tetragonal SmCr4Al8 in I4/mmm was studied in DFT (r2SCAN), where its nearest neighbours (Cr–Cr) equals 2.60 Å, its nearest neighbours (Cr–Al) equals 2.62 Å, its nearest neighbours (Al–Al) equals 2.72 Å and its nearest neighbours (Sm–Al) equals 3.17 Å.

Within r2SCAN+rVV10, tetragonal zinc indium telluride in P-42m is found to have a nearest neighbours (Zn–Te) of 2.66 Å and a nearest neighbours (In–Te) of 2.80 Å.

T1-phase sodium niobium oxide in Cmcm was studied in DFT (r2SCAN), where its nearest neighbours (Nb–O) equals 1.98 Å and its nearest neighbours (Na–O) equals 2.37 Å.

NaCuNpBr6 in P-31c was studied in r2SCAN+U+rVV10, where its nearest neighbours (Cu–Br) equals 2.68 Å, its nearest neighbours (Np–Br) equals 2.77 Å and its nearest neighbours (Na–Br) equals 2.92 Å.

Within r2SCAN+rVV10, triclinic C11H15N5S in P-1 is found to have a nearest neighbours (H–N) of 1.02 Å, a nearest neighbours (C–H) of 1.08 Å, a nearest neighbours (C–N) of 1.18 Å and a nearest neighbours (C–S) of 1.81 Å.

Within DFT (r2SCAN), Cu2MgAlS4 in I-42m is found to have a nearest neighbours (Al–S) of 2.26 Å, a nearest neighbours (Cu–S) of 2.30 Å and a nearest neighbours (Mg–S) of 2.43 Å.

Within DFT (r2SCAN), SrPu2O8 in C2/m is found to have a nearest neighbours (Pu–O) of 1.76 Å and a nearest neighbours (Sr–O) of 2.48 Å.

Within r2SCAN+rVV10, orthorhombic AgAu2GeSe4 in I222 is found to have a nearest neighbours (Ge–Se) of 2.39 Å, a nearest neighbours (Au–Se) of 2.44 Å and a nearest neighbours (Ag–Se) of 2.65 Å.

Within DFT (r2SCAN), tetragonal SrMg2Sn2 in P4/nmm is found to have a nearest neighbours (Mg–Sn) of 2.76 Å, a nearest neighbours (Sn–Sn) of 2.86 Å, a nearest neighbours (Sr–Mg) of 3.62 Å and a nearest neighbours (Sr–Sn) of 3.65 Å.

orthorhombic Ti12GaSn3 in Pmmm was studied in DFT (r2SCAN), where its nearest neighbours (Ti–Ti) equals 2.47 Å, its nearest neighbours (Ti–Ga) equals 2.84 Å and its nearest neighbours (Ti–Sn) equals 2.90 Å.

Within r2SCAN+rVV10, KPdPu2Se4 in Cmcm is found to have a nearest neighbours (Pd–Se) of 2.50 Å, a nearest neighbours (Pu–Se) of 2.86 Å and a nearest neighbours (K–Se) of 3.21 Å.

Within DFT (r2SCAN), tetragonal Mn2IrGa in P4/mmm is found to have a nearest neighbours (Ir–Ga) of 2.66 Å and a nearest neighbours (Mn–Mn) of 2.66 Å.

Within DFT (r2SCAN), tetragonal Rh2InSn in I4/mmm is found to have a nearest neighbours (Rh–In) of 2.80 Å and a nearest neighbours (Rh–Sn) of 2.80 Å.

triclinic C14H14N2O2S in P-1 was studied in r2SCAN+rVV10, where its nearest neighbours (H–N) equals 1.04 Å, its nearest neighbours (C–H) equals 1.08 Å, its nearest neighbours (C–O) equals 1.24 Å, its nearest neighbours (C–N) equals 1.29 Å, its nearest neighbours (C–C) equals 1.37 Å and its nearest neighbours (C–S) equals 1.71 Å.

Within DFT (r2SCAN), monoclinic Mg2Pd8Ag in C2/m is found to have a nearest neighbours (Mg–Pd) of 2.69 Å and a nearest neighbours (Pd–Ag) of 2.76 Å.

Within DFT (r2SCAN), cubic Sr2Ca6Ni in Fm-3m is found to have a nearest neighbours (Ca–Ni) of 2.78 Å and a nearest neighbours (Sr–Ca) of 4.03 Å.